HSE06 hybrid DFT predicts that a (010) slab of RbNbO<sub>3</sub> (rubidium niobate) in P-1 (outermost layer half a layer of Rb, subsurface O, from the bulk band edges) has an E<sub>vac</sub> − E<sub>VBM</sub> of 4.69 eV.
r2SCAN with HSE06 band edges gives the point defect Se<sub>S</sub> in Bi<sub>3</sub>In<sub>4</sub>S<sub>10</sub> in P-1 (site 2i at 0.37 0.52 0.9) a transition level ε(2+/0) measured from the VBM of 0.62 eV and a transition level ε(2+/0) measured down from the CBM of 0.96 eV.
r2SCAN with HSE06 band edges gives the point defect La<sub>Ca</sub> in double perovskite tricalcium tungstate (site 4e at 0.23 0.06 0.74) (remark: further charges may be stable) a transition level ε(+/0) measured from the VBM of 3.94 eV and a donor ionization energy (+/0) of 0.74 eV.
r2SCAN+U predicts that a (010) slab of RbVO(PO<sub>4</sub>) (rubidium vanadyl phosphate) in P2<sub>1</sub>2<sub>1</sub>2<sub>1</sub> (outermost layer O, subsurface P, 2 O and O) has a sphere-integrated magnetic moment of the topmost vanadium atoms of 0.71 μ_B.
r2SCAN meta-GGA gives the (101) surface of CaYRh2Ga in Imm2 (ending in Ga over Y) a WF of 3.62 eV.
DD-RSH-CAM predicts that Si on Zr's site in HfZrO4 in Cmmm has an emission FWHM at 300 K for electron capture in charge state +1 of 0.80 eV.
r2SCAN meta-GGA predicts that a CdPd<sub>3</sub>O<sub>4</sub>(111) slab in Pm-3n (outermost layer Pd<sub>3</sub>O<sub>4</sub>, subsurface Cd and, on the other side, outermost layer Cd, subsurface Pd<sub>3</sub>O<sub>4</sub>) has a mean surface energy γ of 1.43 J m⁻² and a mean tensile surface stress τ (in-plane average) of 1.1 N/m.
r2SCAN meta-GGA predicts that a dilute Cu impurity in YbAuIn in P-62m (remark: it replaces Au) has a ΔH<sub>soln</sub> (at solute saturation) of -0.20 eV and a solute misfit volume of -6.9 Å³ per solute atom.